Calculated properties

AlGa2P3 (space group #36), 44% unlike-species pairs, Cmc21 ordering by DFT (PBEsol) -> volume per atom 20.2 Å³/atom
vanadium(III) metaphosphate (VP3O9) (space group #9) by PBE+U -> maximum local spin moment 1.890 μB
Co12NbTi3 (space group #65) by PET-OMat-S (machine-learned potential) -> bulk elastic modulus 186 GPa
GaInO7Zn4 (space group #194) by DFT (PBE) -> volume per atom 12.3 Å³/atom